Computed values

Formula  Space group  System  Functional  Remark  Result
MnCoPd₂Ni₈  I4mm, #107  -  r²SCAN  -  density of states within about 0.4 eV of the Fermi level 0.948 states/eV per atom; spin polarisation near the Fermi level -66.19 %; shear modulus (Hill average) 87.44 GPa; Young's modulus (Hill average) 228.4 GPa; largest spin moment on one atom 3.739 μB; energy of mixing from CoPdNi4 and MnPdNi4 in the P4mm structure -16.70 meV/atom
USi3  Pm-3m  -  LDA+U+SOC  -  density of states within about 0.4 eV of the Fermi level 0.896 states/eV per atom
ordered LaZnAl₀.₇₅In₀.₂₅  Pm, #6  -  r²SCAN  -  density of states within about 0.4 eV of the Fermi level 0.524 states/eV per atom; shear modulus (Hill average) 40.18 GPa; Young's modulus (Hill average) 97.22 GPa; energy of mixing from LaZnAl and LaZnIn in the C2/m structure 4.206 meV/atom; Poisson's ratio (Hill average) 0.210; longitudinal speed of sound in a polycrystal 4.299 km/s
Hf₂Zr₆CN₇  P1̄, #2  Sc_Zr center (site 3 of 3), 1/12 substitution  PBEsol  -  density of states within about 0.4 eV of the Fermi level 0.289 states/eV per atom
Li₂NiCu₉  P3̄m1, #164  -  HSE06  -  density of states within about 0.4 eV of the Fermi level 0.260 states/eV per atom; energy of mixing from LiCu3 and NiCu3 in the Pm-3m structure -13.55 meV/atom
CoRh4  I4/m  -  HSE06  -  density of states within about 0.4 eV of the Fermi level 0.701 states/eV per atom; spin polarisation near the Fermi level 3.86 %; largest spin moment on one atom 2.538 μB
ordered PtSe₁.₆Te₀.₄  P1̄, #2  S_Se center (site 1 of 4), 1/16 substitution  r2SCAN+D3(BJ)  -  density of states within about 0.4 eV of the Fermi level 0.250 states/eV per atom
NiAuAgIn₂  P3m1, #156  -  N12  -  density of states within about 0.4 eV of the Fermi level 0.492 states/eV per atom
TiNbCo₂Al₁₀  I4/mmm, #139  -  LDA  -  density of states within about 0.4 eV of the Fermi level 0.473 states/eV per atom
Ba₂Mg₃Al  R3̄m, #166  neutral Mgᵢ center, supercell size: 24 atoms  HSE06  -  density of states within about 0.4 eV of the Fermi level 0.562 states/eV per atom
ZrTa₂AlC₂  P6₃/mmc, #194  neutral Hᵢ center, supercell size: 48 atoms  LDA  doubtful: the average over energy may be far from the value at the Fermi level itself, and can even change the other way  density of states within about 0.4 eV of the Fermi level 0.285 states/eV per atom
La₂CuZn₄Al₃  P4̄m2, #115  neutral Cu_Al center (5-fold site), supercell size: 30 atoms  HSE12  -  density of states within about 0.4 eV of the Fermi level 0.391 states/eV per atom
TiCuAl₄  I4/mmm, #139  Zr_Ti center, 1/4 substitution  LDA  -  density of states within about 0.4 eV of the Fermi level 0.821 states/eV per atom
Co₄PtNi₃  Pmma, #51  neutral V_Co center (site 2 of 2), supercell size: 32 atoms  r²SCAN  -  density of states within about 0.4 eV of the Fermi level 0.819 states/eV per atom; spin polarisation near the Fermi level -66.77 %; net spin moment of the cell 39.29 μB; largest spin moment on one atom 2.111 μB
TiSi₂  P3₂12, #153  Zn_Ti center, 1/9 substitution  r2SCAN+SOC  doubtful: the average over energy may be far from the value at the Fermi level itself, and can even change the other way  density of states within about 0.4 eV of the Fermi level 0.362 states/eV per atom
Au₃Ag₄Sn₂  C2/m, #12  neutral Sn_Ag center (next to 4 Ag, 4 Au and 4 Sn), supercell size: 36 atoms  HSE06  -  density of states within about 0.4 eV of the Fermi level 0.265 states/eV per atom
Ti₂AlN MAX phase  -  -  optB88-vdW  -  density of states within about 0.4 eV of the Fermi level 0.464 states/eV per atom
Zr₅Sb₄  P6₃/mcm, #193  P_Sb center (8-fold site), 1/16 substitution  PBEsol  -  density of states within about 0.4 eV of the Fermi level 0.567 states/eV per atom
Au₃Cu₂In  Cmmm, #65  -  TASK  -  density of states within about 0.4 eV of the Fermi level 0.262 states/eV per atom
YbCu4In  F-43m  neutral In-on-Yb antisite, 24-atom cell  r2SCAN-L  -  density of states within about 0.4 eV of the Fermi level 0.405 states/eV per atom
r-TiAl₂  -  Bi_Ti center, 1/8 substitution  rev-vdW-DF2  -  density of states within about 0.4 eV of the Fermi level 0.527 states/eV per atom
Na2AgPbCl6  R3  -  LDA  -  density of states within about 0.4 eV of the Fermi level 0.297 states/eV per atom
Sc3GeS2  P-3m1  Co substituting for Ge, 1 in 4  HISS  -  density of states within about 0.4 eV of the Fermi level 0.327 states/eV per atom
Ni₈In₂P  P4/mmm, #123  Se_P center, 1/4 substitution  r²SCAN  -  density of states within about 0.4 eV of the Fermi level 0.768 states/eV per atom